Compound, Space group, Method, Result
CaLa2Zn, P4/mmm, WC, N(E) within ~0.2 eV of E_F 1.149 states/eV per atom
TiCu2Ga, Fm-3m, TM, N(E) within ~0.2 eV of E_F 0.410 states/eV per atom; mean carrier speed at the Fermi energy 5.070 10⁵ m/s